DFT results

When the reaction Si(OH)(OtBu)3 → Si(OH)(OtBu)2* + OtBu* (Si(OH)(OtBu)3 = tris(tert-butoxy)(hydroxy)silane) on clean (110) surface of tungsten (1.13 nm² of surface per supercell) is calculated with rev-vdW-DF2//r2SCAN+rVV10 (remark: r2SCAN+rVV10 missed its lab check on barriers; crowded by its periodic images), the transition-state energy relative to the separated reactants is -1.49 eV.
When the reaction Al(C2H5)(Cp)* → Al(C2H5)* + (Cp)* on Al-terminated RuAl(100) is calculated with harmonic transition-state theory on rev-vdW-DF2 (remark: this method missed its lab check on barriers; the barrier may be too low, as DFT didn't follow the whole path), the log10(k_1/s⁻¹), forward step, T = 200 °C is 3.2, the log10(k_1/s⁻¹), forward step, T = 300 °C is 5.0, the log10(k_1/s⁻¹), forward step, T = 400 °C is 6.2 and the log10 k_b (s⁻¹ per site, unit coverages) at 300 °C is 6.1.
We ran r2SCAN+rVV10 on rescaled r2SCAN geometries on N trapped at a vacancy in Nb in Im-3m (N next to 6 Nb) (remark: not checked against measurements) and found that its interstitial N–vacancy binding energy without zero-point correction (positive = attractive) is 0.31 eV and its energy released when the vacancy captures an interstitial N atom (positive if exothermic, with r²SCAN zero-point correction) is 0.31 eV.
We ran rev-vdW-DF2//r2SCAN+rVV10 on the reaction Mo(C6H6)2 → Mo(C6H6)* + C6H6 on amorphous SiO2 surface with an OH density of 4.1 nm⁻² (1.45 nm² of surface per supercell) (remark: not checked against measurements; a structure isn't fully relaxed; one patch of a glass that a learned potential made; the slab has a lower form) and found that its energy of the separated products relative to the separated reactants is 2.28 eV.
When the gas-phase dissociative ionization e⁻ + LuS → Lu⁺ + S + 2 e⁻ is calculated with CCSD(T)//ωB97X-D3(BJ) (remark: not checked against measurements), the reaction threshold energy from thermochemistry at 0 K is 10.25 eV.
We ran ωB97X-D3(BJ) on gaseous hmds⁻ (singlet, anion of: bis(trimethylsilyl)aminyl radical) and found that its bond length r(C-H) is 1.104 Å, its shortest Si–C bond length is 1.901 Å, its longest Si-C bond is 1.909 Å and its bond length r(Si-N) is 1.648 Å.
When the H–O complex (H_i–O_i) in diamond cubic silicon (charge 0, spin 1/2, about Cs symmetry, nucleus: H with 2 Si at 1.56 to 1.72 Å, part of the defect, 1.72 Å from the atom with the most spin) is calculated with HSE06 (remark: this charge is never the stable one; probably depends on the cell's size), the isotropic ¹H HFCC a_iso is -27.2 MHz, the ¹H anisotropic hyperfine constant b (A∥ = a + 2b) is 8.54 MHz, the local spin population from Voronoi analysis is 0.063 electrons, the net s-electron spin within the atom's projector augmented-wave sphere is -0.007 electrons and the p-orbital spin population in the atom's PAW sphere is 0.005 electrons.
When the gas-phase ion-pair formation e⁻ + cyclohexanone → C6H9O⁺ (SMILES O=C1[CH]CCCC1) (rearranged) + H⁻ + e⁻ is calculated with CCSD(T)//ωB97X-D3(BJ) (remark: not checked against measurements), the reaction threshold energy from thermochemistry at 0 K is 10.70 eV.
When an O atom (bonded to 2 Si at 1.65 to 1.66 Å with an angle of 148°; 1.7 Å from the defect's centre; 0.1 Å into the Si0.75Ge0.25 from the Si0.75Ge0.25/SiO2 interface at the channel's upper face) at a Si dangling bond (backed by one Ge, one O and one Si) (charge 0; spin moment 1 μB; 0.6 Å into the Si0.75Ge0.25 from the Si0.75Ge0.25/SiO2 interface at the channel's upper face) in a stack of HfO2/SiO2 on Si0.75Ge0.25(001) strained to Si is calculated with HSE06 ΔSCF (remark: atoms' shifts narrowly missed their lab check; one small model of the interface; the alloy is an ordered stand-in; the mean of any spin-split line; includes this model's interface dipole), the O 1s core-level shift relative to the mean binding energy inside the defect-free amorphous SiO2 on the channel's upper face is -1.17 eV.
We ran HISS on hydrogen interstitial close to the amorphous HfO2/amorphous Al2O3 interface (amorphous Al2O3 layer, 0.3 Å away from interface 2, bonded to 1 oxygen when the charge is +1 and to 2 hafnium when it is -1, Fermi level at the top of the valence band of amorphous HfO2, with respect to H2 molecules) (remark: one site in one model; its depth differs with its charge; not checked against measurements) and found that its formation energy, charge state +1 is -3.34 eV.
When S substituting for Al at the non-ground-state (metastable) Σ5 (310)[001] symmetric tilt boundary in θ-CuAl2 (A = 0.91 nm² per solute) is calculated with r2SCAN (remark: not checked against measurements; the solute relaxes over 1 Å off that site), the segregation energy at the most stable site, relative to a substitutional site in bulk CuAl2 (negative = favorable segregation) is -1.78 eV.
We ran rev-vdW-DF2//r2SCAN+rVV10 on the reaction Ga* + BBr3(g) → [1 B in Ga's place]* + GaBr3(g) at a top Ga atom (originally bonded to 3 O) on bare beta-Ga2O3(010) (periodic surface cell, 1.37 nm² in area) (remark: not checked against measurements; the surface is metastable, as it has a lower form) and found that its calculated reaction energy of the conversion reaction is -3.09 eV.
When a single Ir atom adsorbed on the Mo(110) surface at a biaxial tensile strain of 3% is calculated with RPBE (remark: not checked against measurements), the adatom migration barrier for hopping in the most favourable direction is 0.690 eV.
We ran CCSD(T)//PBE0-D3(BJ) on the gas-phase reaction InCl(OH)2 → In(OH)2 + Cl (remark: not checked against measurements) and found that its bond dissociation energy at 298 K (as an enthalpy) is 364.2 kJ/mol.
When the aqueous cleavage of the Si-O bond of Si(CH3)3-OSi(OH)3 (a cluster model of a silylated oxide or low-k film) by NH2OH (by its O) (direct mechanism with no adduct intermediate, 3 additional explicit waters, etchant concentration 1 mol/L) is calculated with B3LYP-D4/C-PCM (remark: this method missed its lab check; a lower path may exist), the Gibbs free energy increase at 25 °C between the two points that define the ωB97M-V barrier is 125.0 kJ/mol.
When a C atom (in C14H17Ru; bonded to H, 2 C and Ru; one of 7 alike) of the adsorbed product of the step Ru(EtCp)2 → C14H17Ru* + H* (Ru(EtCp)2 dissociates at a C-H bond of an ethyl's CH3) on Ru(0001)-(2×2) with 0.25 ML of O in hcp sites (θ = 0.99 nm⁻²) is calculated with r2SCAN+rVV10 (remark: the product may have lower forms), the length of the C–H bond is 1.08 Å, the shortest C–C bond is 1.42 Å, the maximum C–C bond length is 1.45 Å, the length of the C–Ru bond is 2.16 Å and the height above the topmost non-hydrogen atom of the adsorbate-free surface is 1.9 Å.
When Ca-substituted polar orthorhombic HfO2 with Ca on 3.12% of cation sites and 1.56% of the O sites vacant to compensate it (single-domain (111) epitaxial film at +3% in-plane biaxial strain, single Hf31CaO63 SQS, 1 ∥ long axis, 3 ∥ polarization defined relative to the fluorite phase) is calculated with r2SCAN+rVV10 (remark: functionals disagree widely), the clamped-ion term e33^(0) is 0.55 C/m² and the internal-strain term of e33 is -1.97 C/m².
When a Pbcn Hf0.5Zr0.5O2 (111) slab in vacuum (5 cation layers) (layered order with alternate Hf and Zr planes, 4.9 × 5.7 × 5.2 Å reference cell for indices, +3% biaxial lattice strain, no surface passivation) is calculated with r2SCAN+rVV10 (remark: this method missed its lab check; it may have no barrier to the lower form; only metastable), the bulk-referenced out-of-plane strain between cation planes 1 and 2 (labeled from the face with positive bound polarization charge) is 0.7 %, the bulk-referenced out-of-plane strain between cation planes 2 and 3 (labeled from the face with positive bound polarization charge) is 0.6 %, the bulk-referenced out-of-plane strain between cation planes 3 and 4 (labeled from the face with positive bound polarization charge) is 0.7 % and the bulk-referenced out-of-plane strain between cation planes 4 and 5 (labeled from the face with positive bound polarization charge) is 0.6 %.
When the gas-phase oxidative addition Ru(C2H5)Cp(CO) + HI → RuH(C2H5)CpI(CO) is calculated with PW6B95-D3(BJ)//ωB97X-D3(BJ) (remark: the same calculation in ωB97M-V missed its lab check on transition metals' reaction enthalpies; a species has a lower, rearranged form), the enthalpy change from reactants to products at 298 K is -79.0 kJ/mol.
When a freestanding 1.18-nm-thick (001)-oriented thin film of niobium arsenide in I4_1md (asymmetric slab of 8 atomic layers, ordered Cl adlayer (8.3 atoms/nm²) on the Nb-terminated top surface) is calculated with r2SCAN, the optimized spacing between layers 1 and 2, counted from the top surface is 1.003 Å, the optimized spacing between layers 2 and 3, counted from the top surface is 1.952 Å and the optimized spacing between layers 3 and 4, counted from the top surface is 0.993 Å.
We ran LAK + Boltzmann transport with a constant mean free path on diruthenium phosphide in Pnma (crystal structure from r2SCAN, cell edges b, a, c in order of increasing length) (remark: not checked against measurements) and found that its transverse orbital magnetoresistance Δρ/ρ at Bλ = 100 T nm (averaged over three axes) is 2.9 %, its transverse orbital magnetoresistance Δρ/ρ at Bλ = 1000 T nm (averaged over three axes) is 71 %, its orbital LMR at B × MFP = 100 T nm (mean of three axes) is 1.4 % and its orbital LMR at B × MFP = 1000 T nm (mean of three axes) is 19 %.
When the etch step (*Si)2(*SiH)GeF + HF(g) → (*Si)(*SiH)GeF2 + *SiH (HF breaking the Ge-Si back bond) on Si0.5Ge0.5(100)-(2×1), with one H on each dimer atom (at a site where one Ge atom starts bonded to F at 1.76, Si at 2.40, Si at 2.41, Si at 2.45 Å, 1.22 nm² cell) is calculated with rev-vdW-DF2//r2SCAN+rVV10 (remark: r2SCAN+rVV10 missed its lab check on barriers; one random arrangement of the alloy), the activation energy E_a, referenced to the adsorbed state is 1.75 eV, the transition-state energy relative to the separated reactants is 1.24 eV and the activation barrier in the reverse direction is 1.29 eV.
We ran RPBE on rescaled r2SCAN geometries on an added oxygen atom in amorphous WN (zero-point energy omitted, average of the model structures) (remark: not checked against measurements; one hop may have a higher saddle; an unconverged hop may be higher; leaves out a cell with no converged saddle; for H in metallic glasses such barriers are mostly above the measured ones; a learned potential made the glass) and found that its per-atom permeation barrier with respect to gaseous triplet O2 is 0.30 eV.
When the transition state of the gas-phase protolysis Pt(acac)2 + HI → Pt(acac)I + Hacac (singlet path; Hacac: acetylacetone (enol), acac: acetylacetonate) is calculated with ωB97X-D3(BJ), the breaking Pt–O bond length is 2.01 Å, the MBO of the breaking Pt–O bond is 0.71, the breaking H–I bond length is 2.29 Å, the MBO of the breaking H–I bond is 0.23, the d(Pt–I) of the forming bond is 3.00 Å and the Mayer bond order of the forming Pt-I bond is 0.44.